First-principles data

cubic PdSbF6(001) (#225), film thickness 8.3 Å; r2SCAN+SOC; theoretical band gap 0.00 eV
rhombohedral LuYO3 (#148), Ti substituting for Y, sublattice concentration 1/6; HLE17; net spin moment of the cell 1 μB; largest spin moment on one atom 0.921 μB
hexagonal AuYSi (#194), neutral antisite Au on the Si sublattice, 24-atom supercell; HISS; density of states within about 0.4 eV of the Fermi level 0.361 states/eV per atom
Mg5In6Al (Immm); r²SCAN; density of states within about 0.4 eV of the Fermi level 0.379 states/eV per atom
BaCaSb (P4/nmm), neutral Ba-on-Ca antisite, 24-atom cell, from the pure elements; HSE (remark: doubtful: it includes the strain energy of another functional's geometry); formation energy 0.39 eV
hexagonal Sc2S (#186), neutral N at an interstitial site, 24-atom supercell, Sc-rich conditions; DFT-LDA (remark: doubtful: it includes the strain energy of another functional's geometry); formation energy -4.50 eV
rhombohedral Sc7CBr12 (#146), Bi substituting for Sc (6-fold site), dopant: Bi, 7.14%; DFT-LDA (remark: doubtful: a missing or small moment may come from starting with too little spin, or none); density of states within about 0.4 eV of the Fermi level 0.417 states/eV per atom
YbNiAl (P-62m); GGA-PBEsol; formation energy -0.48 eV per atom